- activated complex through which RuHCl(CO)3 and SiH4 exchange ligands in the gas phase to form RuH2(CO)3 and SiH3Cl, singlet path: ωB97X-D3(BJ) Si-Cl distance (forming bond) 2.29 Å, Si-Cl Mayer bond order (forming bond) 0.70
- activated complex through which SnH2Cl2 and SiH4 exchange ligands in the gas phase to form SnH3Cl and SiH3Cl, singlet path: ωB97X-D3(BJ) Si-Cl distance (forming bond) 2.42 Å, Si-Cl Mayer bond order (forming bond) 0.58